r2SCAN+rVV10 predicts that the reaction WF6 → WF5* + F* (dissociative adsorption) on clean Ru(0001) (A = 1.01 nm² per surface cell) (remark: the saddle covers only a later part of the step) has a QTAIM (Bader) charge of the reacting Ru atom at the transition state of -0.15 e, a QTAIM (Bader) charge of the reacting W atom at the transition state of 2.65 e and a QTAIM (Bader) charge of the reacting F atom at the transition state of -0.68 e.